## Sr2FePbO6 in P21/c, no. 14, H_i× defect, 40-atom supercell, referenced to the pure elements
r²SCAN+rVV10 results
remark: not the ground state; doubtful: it includes the strain energy of another functional's geometry
E_f: -0.8 eV

## RuIr6Ga in P4/mmm, no. 123, B_i× defect, 32-atom supercell, referenced to the pure elements
DFT (LDA) results
remark: doubtful: it includes the strain energy of another functional's geometry
E_f: 0.2 eV

## InGa5N5As in Cm, no. 8, V_N× defect (site 4 of 5), 36-atom supercell, referenced to the pure elements
SG4 results
remark: doubtful: it includes the strain energy of another functional's geometry
E_f: 1.3 eV

## IrAgCu2Al4 in P3m1, no. 156, Al_Ag× defect, 32-atom supercell, referenced to the pure elements
DFT-HSE06 results
remark: doubtful: it includes the strain energy of another functional's geometry
E_f: -0.2 eV

## Pd4AuIn3 in P4/mmm, no. 123, In_Pd× defect (site 2 of 2), 32-atom supercell, referenced to the pure elements
DFT-HSE06 results
remark: doubtful: it includes the strain energy of another functional's geometry
E_f: 1.5 eV

## Mg3PdGa2Al3 in P31m, no. 157, V_Al× defect, 27-atom supercell, referenced to the pure elements
DFT-PBEsol results
E_f: 1.6 eV

## PbTe2 in Pa-3, no. 205, V_Pb× defect, Pb-rich environment, 24 atoms per supercell
MACE-MPA-0 (machine-learned potential) results
E_f: 1.2 eV

## Mg5Pt2 in P-1, no. 2, V_Mg× defect (next to 5 Mg and 3 Pt), Pt-rich environment, 28 atoms per supercell
LAK results
remark: doubtful: it includes the strain energy of another functional's geometry
E_f: 0.2 eV

## Ti7TaC4 in R3m, no. 160, V_C× defect (next to 6 Ti), 24-atom supercell, referenced to the pure elements
DFT-HSE06 results
remark: doubtful: it includes the strain energy of another functional's geometry
E_f: 3.4 eV

## Mg3ZnSn2O8 in Imm2, no. 44, Mg_i× defect, 28-atom supercell, referenced to the pure elements
mBEEF results
remark: doubtful: it includes the strain energy of another functional's geometry
E_f: 2.2 eV

## Na3HgF6 in R3, no. 146, Cu_i× defect, 30-atom supercell, referenced to the pure elements
DFT-r2SCAN results
E_f: -5.6 eV

## Cs4RbKSb2 in P-6m2, neutral K-on-Rb antisite, 32-atom cell, from the pure elements
DFT-PBEsol results
E_f: -0.1 eV